Calculated properties

* Al₂O₃ in the amorphous state, one Ne atom, site of lowest insertion energy in one supercell, nearest atom of the unperturbed glass 2.58 Å from its center, tightest contact Ne–O 2.65 Å: r2SCAN+rVV10 (remark: not checked against measurements; a learned potential made the glass) solution energy E_sol (gas-phase reference, negative = bound) 0.00 eV, ZPE correction to the solution energy 0.03 eV
* a-SiBCN containing 8 at.% H (Si₂₈B₂₄N₅₄C₈H₁₀ cell), one H2O molecule, site of lowest insertion energy in one supercell, nearest atom of the unperturbed glass 2.28 Å from its center, tightest contact O–Si 2.20 Å: rev-vdW-DF2 on r2SCAN+rVV10 geometries (remark: not checked against measurements; the glass is a bond-switching model; for the intact gas, which may also react with the glass) solution energy E_sol (gas-phase reference, negative = bound) -0.84 eV
* an extra Ru atom in amorphous Ga2O3, charge +4, Fermi level at mid-gap, mean over cells' lowest sites: r2SCAN+rVV10 on r2SCAN geometries (remark: not checked against measurements; a learned potential made the glass) formation energy with μ_Ru = E(bulk Ru) 0.63 eV, solution energy relative to an isolated Ru atom -6.04 eV
* NiAl in Pm3̄m, P bound to the Ni vacancy, P with 8 Al and 6 Ni neighbors, incl. vacancy formation, μ_P from PH₃ with H₂ released, μ_Ni from pure Ni: r2SCAN+rVV10 on rescaled r2SCAN geometries (remark: not checked against measurements) E_sol (no ZPE) 2.07 eV, impurity solution energy after r2SCAN zero-point correction 1.87 eV
* Ni interstitial in a-CaMgSi₂O₆, net charge -1, Fermi energy at midgap, cell average over ground-state sites: HSE06 on r2SCAN geometries (remark: not checked against measurements; a learned potential made the glass) solution energy relative to an isolated Ni atom 0.20 eV
* interstitial Zn impurity in hydrogenated silicon nitride dielectric (amorphous SiN:H, [H] = 20 at.%), net charge +2, Fermi energy at midgap, cell average over ground-state sites: PBEsol on r2SCAN geometries (remark: not checked against measurements; the glass is a bond-switching model; the guest binds to a flaw of the glass in some cells) formation energy with μ_Zn = E(bulk Zn) 2.04 eV, solution energy relative to an isolated Zn atom 0.46 eV
* amorphous organosilica (SiCOH) with a quarter of its siloxane linkages replaced by Si-CH₂-Si (represented by Si₃₂C₁₆O₄₈H₃₂), one HF molecule, site of lowest insertion energy in one supercell, nearest atom of the unperturbed glass 2.44 Å from its center, tightest contact H–O 1.61 Å: PBE0-D3(BJ) on r2SCAN+rVV10 geometries (remark: not checked against measurements; the glass is a bond-switching model) solution energy E_sol (gas-phase reference, negative = bound) -0.57 eV
* CoSi₂ in Fm3̄m, aluminum dopant on a silicon site (Al_Si), rich limits from the elemental reference phases or the onset of spontaneous vacancy formation, neglecting secondary compound phases: RPBE on r2SCAN geometries (remark: not checked against measurements) solution energy of Al under Co-rich conditions, relative to bulk Al -0.49 eV, solution energy of Al under Si-rich conditions, relative to bulk Al 0.13 eV
* Ni interstitial in hydrogenated amorphous silicon carbonitride (a-SiCN:H, 39 at.% H), net charge +2, Fermi energy at midgap, cell average over ground-state sites: PBEsol on r2SCAN geometries (remark: not checked against measurements; the glass is a bond-switching model; the glass settled further in some cells; this method may prefer other sites) formation energy with μ_Ni = E(bulk Ni) 4.07 eV, solution energy relative to an isolated Ni atom -1.39 eV
* hydrogenated amorphous silicon carbide (SiC:H) with 42% H (modelled as Si40C44H60), one CH4 molecule, at one cell's lowest site, centred 2.35 Å from the nearest atom of the undisturbed glass, closest contact H to H 1.90 Å: PBE0-D3(BJ) on r2SCAN+rVV10 geometries (remark: not checked against measurements; the glass is a bond-switching model) solution energy E_sol (gas-phase reference, negative = bound) -0.16 eV
* MoN in Pnma, W on Mo's site: optB86b-vdW on r2SCAN geometries (remark: not checked against measurements; the perfect host can distort, which makes this less sure) E_sol(W), μ_W = E_bulk(W), μ_Mo = E_bulk(Mo) 0.36 eV
* Ta4N3 in I4/mmm, Ru on N's site, an ordered alloy, the lowest of the inequivalent sites: DFT-r2SCAN (remark: not checked against measurements) solution energy of Ru relative to bulk Ru and N₂ 7.81 eV
* TiSi₂ in Fddd, zinc dopant on a titanium site (Zn_Ti): PBEsol on r2SCAN geometries (remark: not checked against measurements) E_sol(Zn), μ_Zn = E_bulk(Zn), μ_Ti = E_bulk(Ti) 3.58 eV
* TiB2 in P6/mmm, Cu on B's site, rich limits set by the pure elements or spontaneous vacancies, ignoring other compounds: RPBE on r2SCAN geometries (remark: not checked against measurements; may not be converged with the cell's size) solution energy of Cu under Ti-rich conditions, relative to bulk Cu 2.03 eV, solution energy of Cu under B-rich conditions, relative to bulk Cu 3.59 eV
* interstitial Pb impurity in carbon-doped silicon oxide (SiCOH) with 2 CH3 per 3 Si, charge state 0, averaged over the lowest-energy site in each cell: DFT-r2SCAN (remark: not checked against measurements; the glass is a bond-switching model) formation energy with μ_Pb = E(bulk Pb) 2.26 eV, solution energy relative to an isolated Pb atom -0.56 eV
* Ti₂AlC in P6₃/mmc, silicon dopant on a carbon site (Si_C): RPBE on r2SCAN geometries (remark: not checked against measurements) E_sol(Si), μ_Si = E_bulk(Si), μ_C = E(diamond) 3.45 eV
* TaSi₂ in P6₂22, gold dopant on a silicon site (Au_Si): DFT-r2SCAN (remark: not checked against measurements) E_sol(Au), μ_Au = E_bulk(Au), μ_Si = E_bulk(Si) 1.53 eV
* Ti₂N in P4₂/mnm, germanium dopant on a titanium site (Ge_Ti): DFT-r2SCAN (remark: not checked against measurements) E_sol(Ge), μ_Ge = E_bulk(Ge), μ_Ti = E_bulk(Ti) 3.83 eV
* IrAl in Pm3̄m, S bound to the Ir vacancy, S with 8 Al and 1 Ir neighbors, incl. vacancy formation, μ_S from H₂S with H₂ released, μ_Ir from pure Ir: RPBE on rescaled r2SCAN geometries (remark: not checked against measurements; the real crystal is probably full of vacancies, unlike this ideal one) E_sol (no ZPE) 3.71 eV, impurity solution energy after r2SCAN zero-point correction 3.62 eV
* NiSi in Pnma, Mg on Ni's site: RPBE on r2SCAN geometries (remark: not checked against measurements) E_sol(Mg), μ_Mg = E_bulk(Mg), μ_Ni = E_bulk(Ni) 2.59 eV
* Cu interstitial in a-SrTiO₃, net charge +1, Fermi energy at midgap, cell average over ground-state sites: HSE06 on r2SCAN geometries (remark: not checked against measurements; a learned potential made the glass) solution energy relative to an isolated Cu atom -2.89 eV
* CoAl in Pm3̄m, O bound to the Co vacancy, O neighboring 1 Co and 4 Al, vacancy creation included, reference states: O₂(g) for added O, elemental cobalt for removed Co: DFT-r2SCAN (remark: not checked against measurements; run without spin, though r2SCAN would give the crystal moments) E_sol (no ZPE) -0.97 eV, ZPE-corrected solution energy -0.94 eV
* an extra Na atom in amorphous silicon oxycarbide with 9% C and no H, charge +1, Fermi level at mid-gap, mean over cells' lowest sites: r2SCAN+rVV10 on r2SCAN geometries (remark: not checked against measurements; the glass is a bond-switching model) formation energy with μ_Na = E(bulk Na) -1.87 eV, solution energy relative to an isolated Na atom -3.00 eV
* PtAl2 in Fm-3m, interstitial O, most stable site, O next to 2 Al and 1 Pt, O taken from H2O with release of H2: r2SCAN+rVV10 on rescaled r2SCAN geometries (remark: not checked against measurements; a lower, broken-up form of the interstitial isn't counted) E_sol (no ZPE) 0.72 eV, impurity solution energy after r2SCAN zero-point correction 0.50 eV
* Ti in P63/mmc, Ag on Ti's site: RPBE on r2SCAN geometries (remark: not checked against measurements) heat of solution of Ag from bulk silver 0.29 eV
* TiAlN₂ in I4₁/amd, platinum dopant on a nitrogen site (Pt_N), ordered alloy: RPBE on r2SCAN geometries (remark: not checked against measurements) solution energy of Pt relative to bulk Pt and N₂ 7.18 eV
* an extra Cu atom in amorphous HfAl2O5, charge -1, Fermi level at mid-gap, mean over cells' lowest sites: DFT-r2SCAN (remark: not checked against measurements; a learned potential made the glass; the glass settled further in some cells) formation energy with μ_Cu = E(bulk Cu) 3.23 eV, solution energy relative to an isolated Cu atom -0.67 eV
* WSi₂ in I4/mmm, interstitial tantalum (Taᵢ): RPBE on r2SCAN geometries (remark: not checked against measurements; may not be converged with the cell's size; it pushes an atom of W off its site) heat of solution of Ta from bulk tantalum 7.56 eV
* IrSi in Pnma, interstitial nitrogen (Nᵢ), energetically preferred site, N with 1 Si and 3 Ir neighbors, referenced to N₂ gas: PBEsol on rescaled r2SCAN geometries (remark: not checked against measurements) E_sol (no ZPE) 1.65 eV, impurity solution energy after r2SCAN zero-point correction 1.69 eV
* Ta₂O₅ in the amorphous state, one H2O molecule, site of lowest insertion energy in one supercell, nearest atom of the unperturbed glass 1.84 Å from its center, tightest contact H–O 1.55 Å: r2SCAN+rVV10 (remark: not checked against measurements; a learned potential made the glass; bonds of the glass change; for the intact gas, which may also react with the glass) solution energy E_sol (gas-phase reference, negative = bound) -1.11 eV, ZPE correction to the solution energy 0.13 eV
* HfN in Fm-3m, Na on Hf's site: optB86b-vdW on r2SCAN geometries (remark: not checked against measurements) E_sol(Na), μ_Na = E_bulk(Na), μ_Hf = E_bulk(Hf) 1.50 eV
* Au interstitial in a-W₂N, optimized from starting points in the largest free-volume pockets, avg. over sites: DFT-r2SCAN (remark: not checked against measurements; a learned potential made the glass; the glass settled further at some sites) formation energy with μ_Au = E(bulk Au) 0.33 eV